[DFT (r2SCAN)] AlPSiS, neutral antisite silicon on the aluminum sublattice (Si_Al) in a sheet, 48-atom supercell: distance between the outermost atomic planes = 4.547 Å, mean outward relaxation of the nearest neighbours around the defect = -0.092 Å, greatest distance moved by any host atom = 0.129 Å
[hybrid DFT (HSE06)] Hf3S3Se2Te, neutral antisite sulfur on the selenium sublattice (S_Se) (site 1 of 2) in a sheet, 27-atom supercell: distance between the outermost atomic planes = 3.447 Å, mean outward relaxation of the nearest neighbours around the defect = -0.012 Å, greatest distance moved by any host atom = 0.024 Å
[DFT (r2SCAN)] AgBrCl, neutral Ag vacancy in a sheet, 36-atom cell: distance between the outermost atomic planes = 3.359 Å, mean outward relaxation of the nearest neighbours around the defect = 0.033 Å, greatest distance moved by any host atom = 0.162 Å
[hybrid DFT (HSE06)] Ga3TeSeS, aluminum dopant on a gallium site (Al_Ga) (next to 1 Ga, 1 S and 2 Te) in a sheet, x_Al = 8.33%: distance between the outermost atomic planes = 4.973 Å, mean dopant–neighbour distance over the 4 closest atoms = 2.493 Å, per-atom area change ΔA/A_0 = -0.015 %
[hybrid DFT (HSE06)] WMo2Se3Te3, neutral antisite tellurium on the selenium sublattice (Te_Se) (next to 3 Mo) in a sheet, 27-atom supercell: distance between the outermost atomic planes = 3.793 Å, mean outward relaxation of the nearest neighbours around the defect = 0.022 Å, greatest distance moved by any host atom = 0.066 Å
[DFT (PBEsol)] HfTiSnS6, neutral sulfur vacancy defect (Vac_S) (site 1 of 2) in a sheet, 36-atom supercell: distance between the outermost atomic planes = 3.183 Å, mean outward relaxation of the nearest neighbours around the defect = 0.214 Å, greatest distance moved by any host atom = 0.612 Å
[DFT (r2SCAN)] BaPbI, neutral iodine vacancy defect (Vac_I) in a sheet, 24-atom supercell: distance between the outermost atomic planes = 9.206 Å, mean outward relaxation of the nearest neighbours around the defect = 0.187 Å, greatest distance moved by any host atom = 0.190 Å
[DFT (r2SCAN)] Cu2SnCl6, neutral tin vacancy defect (Vac_Sn) in a sheet, 36-atom supercell: distance between the outermost atomic planes = 3.112 Å, mean outward relaxation of the nearest neighbours around the defect = 0.137 Å, greatest distance moved by any host atom = 0.775 Å
[DFT (r2SCAN)] HfZr2S3Se3, neutral sulfur vacancy defect (Vac_S) (next to 1 Hf and 2 Zr) in a sheet, 27-atom supercell: distance between the outermost atomic planes = 3.200 Å, mean outward relaxation of the nearest neighbours around the defect = 0.345 Å, greatest distance moved by any host atom = 0.354 Å
[r2SCAN+D3(BJ)] ScOBr (space group Pmmn), atomically thin sheet, 2L (remark: doubtful: the cell may not be fully relaxed): distance between the outermost atomic planes = 14.45 Å, average interlayer spacing = 8.653 Å
[DFT (r2SCAN)] InSbSe3, neutral antisite antimony on the indium sublattice (Sb_In) in a sheet, 35-atom supercell: distance between the outermost atomic planes = 6.716 Å, mean outward relaxation of the nearest neighbours around the defect = 0.098 Å, greatest distance moved by any host atom = 0.171 Å
[DFT (r2SCAN)] Hf2TiS5Se, antimony dopant on a hafnium site (Sb_Hf) (next to 6 S) in a sheet, x_Sb = 16.7%: distance between the outermost atomic planes = 3.067 Å, mean dopant–neighbour distance over the 6 closest atoms = 2.571 Å, per-atom area change ΔA/A_0 = 0.942 %